{"compound": "IrO2", "system": "(100) film, about 11 Å thick", "method": "PBEsol", "average DOS within approximately ±0.2 eV of the Fermi level [states/eV per atom]": 0.792}
{"compound": "Zn2MgS3", "space_group": "No. 160", "system": "substitutional indium on the zinc site (InZn) (site 3 of 4), 1/16 substitution", "method": "PBE", "a [Å]": 3.932, "unit cell dimension c [Å]": 57.91, "mean distance between the dopant and its 4 nearest neighbours [Å]": 2.614, "change in cell volume per atom [%]": 1.943}
{"compound": "Ti3HfN2(010) surface", "space_group": "No. 38", "system": "13.9 Å thick layer", "method": "r2SCAN", "surface formation energy [J m-2]": 2.4}
{"compound": "Si7Ge", "space_group": "P-43m", "method": "LDA", "V/N [A^3/atom]": 20}
{"compound": "SnMg2SiN4(100) surface", "space_group": "No. 82", "system": "11.8 Å thick layer", "method": "PBE", "surface formation energy [J m-2]": 2.8}
{"compound": "Ga2Al2ZnCdO8", "space_group": "No. 44", "method": "PBEsol", "density [g/cm³]": 5.650, "mean NN distance [Å]": 1.951, "a [Å]": 5.857, "unit-cell edge length b [Å]": 5.973, "unit cell dimension c [Å]": 8.388, "mean bond length at the Ga site for 6-fold coordination [Å]": 2.002}
{"compound": "MoVN2", "space_group": "No. 194", "method": "PBE", "a [Å]": 2.794, "unit cell dimension c [Å]": 11.03, "density [g/cm³]": 7.790, "mean NN distance [Å]": 2.094, "minimum distance between any two atoms [Å]": 2.064}
{"compound": "magnesium oxide(001) surface", "space_group": "No. 225", "system": "12.6 Å thick layer", "method": "HSEsol", "calculated VBM–CBM gap [eV]": 5.1, "expt.": "bulk MgO (magnesia, Fm-3m): band gap 7.8 eV"}
{"compound": "Zn3Cd2S4Se", "space_group": "No. 160", "method": "PET-MAD-S 1.6 (machine-learned potential)", "remark": "without LO-TO splitting", "highest Γ-point phonon frequency [cm^-1]": 338}
{"compound": "IrRu(11-20) surface", "space_group": "No. 187", "system": "8.1 Å thick layer", "method": "PBEsol", "surface formation energy [J m-2]": 3.7}
{"compound": "CoMnLi2As2(001) surface", "space_group": "No. 115", "system": "12.5 Å thick layer", "method": "PET-OMat-S (machine-learned potential)", "surface formation energy [J m-2]": 0.3}
{"compound": "GaInCu2Se4", "space_group": "No. 82", "system": "substitutional tin on the gallium site (SnGa), 1/4 substitution", "method": "PBE", "ΔE_sub [eV]": 1.1}